Computed values

Formula; Symmetry; Case; Theory; Remark; Substitution energy [eV]
Pb2Sn4S3Se3; P2/m; Sb substituting for Sn (site 1 of 2), 1 in 8; PBEsol; -; 1.0
hexagonal Zr5Sb3Se; #193; N_Se, 1-in-4 replacement; SOGGA; -; -0.9
tetragonal TiCo2Ni3Al4 intermetallic; #99; Pb_Al (site 3 of 4), 1-in-16 replacement; PET-OMat-S (machine-learned potential); -; 2.9
tetragonal IrPt intermetallic; #129; Cu_Ir, 1-in-16 replacement; r2SCAN+SOC; -; -0.1
rhombohedral indium gallium aluminum arsenide InGa2Al3As6; #146; Se_As (site 2 of 4), 1-in-24 replacement; SG4; doubtful; 0.1
triclinic Ga6Al2N3As5; #1; C_N (site 2 of 3), 1-in-6 replacement; HSE06; doubtful: it includes the strain energy of another functional's geometry; 2.0
trigonal tantalum niobium tungsten selenide TaNbW2Se8; #156; Mo_W (site 2 of 2), 1-in-8 replacement; r2SCAN+rVV10; -; -0.5
tetragonal copper titanium telluride Cu4TiTe4; #121; P_Te, 1-in-16 replacement; PET-OMat-S (machine-learned potential); -; 0.3
orthorhombic indium tin iodide InSnI3; #63; Br_I (site 2 of 2), 1-in-18 replacement; LDA; doubtful: it includes the strain energy of another functional's geometry; -0.2
tetragonal LiCu2SbSe4; #121; Mg_Sb, 1-in-4 replacement; PBEsol; -; -0.8
tetragonal barium strontium manganese oxide BaSrMnO4; #107; La_Sr, 1-in-4 replacement; r2SCAN+rVV10; doubtful: it includes the strain energy of another functional's geometry; -2.0
CaZn2Ga3; P6/mmm; Au substituting for Zn, 1 in 12; PBEsol; -; -0.7
orthorhombic TaPd2 intermetallic; #71; Sn_Ta, 1-in-9 replacement; PBEsol; -; 0.4
Y12Ni6Sn; Im-3; Ag substituting for Ni, 1 in 12; PBEsol; -; 0.6
trigonal Al6P5Sb; #156; Se_P (site 5 of 5), 1-in-15 replacement; r2SCAN; -; 0.8
hexagonal scandium sulfide ScS; #194; In_Sc, 1-in-16 replacement; r2SCAN; -; 4.3
B2 CoFe; -; Nb_Co, 1-in-16 replacement; MACE-MPA-0 (machine-learned potential); -; 1.0
trigonal Ta2NbCN2; #156; P_N (next to 6 Ta), 1-in-8 replacement; HSE06; -; 2.7
cubic MgHfCu4 intermetallic; #216; Pd_Cu, 1-in-16 replacement; SevenNet-l3i5 (machine-learned potential); -; -0.8
monoclinic indium gallium aluminum arsenide In2GaAl5As8; #6; Zn_Al (site 5 of 5), 1-in-10 replacement; PBEsol; -; 1.0
cubic palladium silicide Pd2Si; #225; Ga_Si, 1-in-8 replacement; PET-OMAD-S (machine-learned potential); -; 0.3
α-As2Te3; C2/m; Re substituting for Te (site 1 of 3), 1 in 18; SCAN; doubtful: it includes the strain energy of another functional's geometry; 2.6
rock-salt ZrC; Fm-3m; Sc substituting for Zr, 1 in 16; HSE06; doubtful: it includes the strain energy of another functional's geometry; 1.2
NiAs-type ScTe; #194; Sb_Sc, 1-in-18 replacement; HSE06; doubtful; 3.7
tetragonal manganese selenide MnSe; #129; In_Mn, 1-in-16 replacement; PET-OMat-S (machine-learned potential); doubtful: it includes the strain energy of another functional's geometry; 0.1
rhombohedral lanthanum oxide La4O; #166; N_O, 1-in-7 replacement; PBEsol; -; 3.1
TiCu6GeSe8; I-4m2; P substituting for Se (next to 3 Cu and 1 Ti), 1 in 16; r2SCAN; -; 1.3
scheelite-type LiBiF4; -; O_F, 1-in-16 replacement; SevenNet-0 (machine-learned potential); -; 3.2
cubic CaZnSn intermetallic; #216; Ga_Sn, 1-in-8 replacement; vdW-DF2; doubtful: it includes the strain energy of another functional's geometry; 0.3
tetragonal rubidium copper titanium sulfide Rb2Cu2TiS4; #132; Zr_Ti, 1-in-4 replacement; PBEsol; -; 0.1
orthorhombic scandium vanadium oxide Sc3VO7; #20; Zr_V, 1-in-4 replacement; HSE06; doubtful: it includes the strain energy of another functional's geometry; 0.4
orthorhombic Mg3Ga13 intermetallic; #38; Zn_Ga (site 3 of 7), 1-in-26 replacement; r2SCAN+rVV10; -; 0.0